DFT results

Task: estimate the rev-vdW-DF2 result for HCOO* dissociation to CO$_2$* + H* at the (0001) surface of ruthenium (remark: not checked against measurements).
Answer: energy change of the surface reaction, each species adsorbed on its own 0.19 eV